Computed values

r²SCAN+rVV10 predicts that the (101) surface of Ag2Se (space group P212121) has a surface energy of 0.58 J/m².